Crystal	Case	Theory	Remark	Result
a-SiO$_2$ (4.1 OH/nm²)	bis(ethylcyclopentadienyl)ruthenium adsorbed on a full inhibitor layer of 1,2,4-triazole (bound by triazole + OH* → C2H2N3* + H2O; 3.4 per nm²), 1.45 nm² supercell	transition-state theory on HSE06-D3(BJ)//r2SCAN+rVV10	not checked against measurements; one patch of a glass that a learned potential made; the slab has a lower form; with estimated vibrations	E$_a$(molecular desorption, 250 °C) in the Arrhenius rate law 0.71 eV; 150 °C rate constant for desorption as the intact molecule, as log10(k/s⁻¹) 9.7; 250 °C rate constant for desorption as the intact molecule, as log10(k/s⁻¹) 11.4; 350 °C rate constant for desorption as the intact molecule, as log10(k/s⁻¹) 12.5
amorphous Si$_3$N$_4$ with 4.3×10¹⁴ cm⁻² NH$_2$ and 4.3×10¹⁴ cm⁻² NH	tetrakis(dimethylamido)hafnium adsorbed on a full inhibitor layer of HCOOH (bound by HCOOH + NH2* → CHO2* + NH3; 4.3 per nm²), 1.16 nm² supercell	transition-state theory on HSE06-D3(BJ)//r2SCAN+rVV10	not checked against measurements; one patch of a glass that a learned potential made; the slab has a lower form; with estimated vibrations	E$_a$(molecular desorption, 250 °C) in the Arrhenius rate law 0.97 eV; 150 °C rate constant for desorption as the intact molecule, as log10(k/s⁻¹) 9.8; 250 °C rate constant for desorption as the intact molecule, as log10(k/s⁻¹) 12.1
amorphous Al2O3 with 7.2 OH per nm²	bis(ethylbenzene)molybdenum adsorbed on a full inhibitor layer of ethanol (bound by EtOH + OH* → C2H5O* + H2O; 5.4 per nm²), less one molecule per cell,, 1.11 nm² cell	transition-state theory on optB88-vdW//r2SCAN+rVV10	not checked against measurements; crowded by its periodic images; one patch of a glass that a learned potential made; the slab has a lower form; with estimated vibrations	E$_a$(molecular desorption, 250 °C) in the Arrhenius rate law 1.17 eV; 150 °C rate constant for desorption as the intact molecule, as log10(k/s⁻¹) 4.5; 250 °C rate constant for desorption as the intact molecule, as log10(k/s⁻¹) 7.2; 350 °C rate constant for desorption as the intact molecule, as log10(k/s⁻¹) 9.0
bare Ru(0001)	methoxo(methyl)bis(methylcyclopentadienyl)hafnium adsorbed on a full inhibitor layer of bis(dimethylamino)dimethylsilane (bound by SiMe2(NMe2)2 → SiC6H17N2* + ½ H2; 1.9 per nm²), 1.57 nm² cell	transition-state theory on optB88-vdW//r2SCAN+rVV10	not checked against measurements; with estimated vibrations	E$_a$(molecular desorption, 250 °C) in the Arrhenius rate law 0.90 eV; 150 °C rate constant for desorption as the intact molecule, as log10(k/s⁻¹) 8.1; 250 °C rate constant for desorption as the intact molecule, as log10(k/s⁻¹) 10.1; 350 °C rate constant for desorption as the intact molecule, as log10(k/s⁻¹) 11.5
W(110) (clean surface)	bis(ethylcyclopentadienyl)ruthenium adsorbed on a full inhibitor layer of butanethiol (bound by BuSH → C4H9* + S* + ½ H2; 2.7 per nm²), 1.48 nm² supercell	transition-state theory on optB88-vdW//r2SCAN+rVV10	not checked against measurements; with estimated vibrations	E$_a$(molecular desorption, 250 °C) in the Arrhenius rate law 1.01 eV; 150 °C rate constant for desorption as the intact molecule, as log10(k/s⁻¹) 6.2; 250 °C rate constant for desorption as the intact molecule, as log10(k/s⁻¹) 8.5; 350 °C rate constant for desorption as the intact molecule, as log10(k/s⁻¹) 10.1
amorphous HfO2 with 6.7 OH per nm²	H2O adsorbed on a full inhibitor layer of (diethylamino)trimethylsilane (bound by SiMe3(NEt2) + H* → SiC3H9* + C4H11N; 2.5 per nm²), 1.19 nm² cell	transition-state theory on rev-vdW-DF2//r2SCAN+rVV10	r2SCAN+rVV10 missed its lab check on layers' densities and losses; one patch of a glass that a learned potential made	E$_a$(molecular desorption, 250 °C) in the Arrhenius rate law 0.68 eV; 150 °C rate constant for desorption as the intact molecule, as log10(k/s⁻¹) 7.8; 250 °C rate constant for desorption as the intact molecule, as log10(k/s⁻¹) 9.4; 350 °C rate constant for desorption as the intact molecule, as log10(k/s⁻¹) 10.4; 450 °C rate constant for desorption as the intact molecule, as log10(k/s⁻¹) 11.1
TiN(100) (clean surface)	bis(cyclopentadienyl)ruthenium adsorbed on a full inhibitor layer of bis(dimethylamino)dimethylsilane (bound by SiMe2(NMe2)2 → SiC4H12N* + C2H6N*; 1.1 per nm²), less one molecule per cell,, 1.78 nm² supercell	transition-state theory on optB88-vdW//r2SCAN+rVV10	not checked against measurements; with estimated vibrations	E$_a$(molecular desorption, 250 °C) in the Arrhenius rate law 0.77 eV; 150 °C rate constant for desorption as the intact molecule, as log10(k/s⁻¹) 7.1; 250 °C rate constant for desorption as the intact molecule, as log10(k/s⁻¹) 8.9; 350 °C rate constant for desorption as the intact molecule, as log10(k/s⁻¹) 10.0